Simulation summary

crystal & symmetry & system & theory & remark & result \\
\hline
ZrTiGeS₆ & No. 156 & - & r2SCAN & - & calculated smallest direct gap 0.786 eV \\
HgZn2CdSSe3 & Cm & - & Stillinger-Weber (force field) & - & lowest optical phonon at the zone centre (negative if imaginary) 61.00 cm⁻¹ \\
HfSnPtSe₆ & No. 146 & - & rVV10 & without LO-TO splitting & highest zone-center phonon 208 cm⁻¹ \\
SrCd₃O₄ & No. 221 & on the lattice of Cd3HgO4 & PBEsol & without LO-TO splitting & highest zone-center phonon 472 cm⁻¹ \\
In₄AlN₂Sb₃ & No. 160 & - & PBEsol & without LO-TO splitting & highest zone-center phonon 666 cm⁻¹ \\
Cd₄Zn₂Se₅Te & No. 156 & at 0.5 GPa & GW (G0W0 from r²SCAN) & - & calculated smallest direct gap 0.924 eV \\
Ga₃Al₂N₂As₃ & No. 160 & - & HSE06 & - & volume 17.9 Å³ per atom \\
Au₂ZnSiS₂Te₂ & No. 5 & - & HSE06 & - & calculated smallest direct gap 1.841 eV \\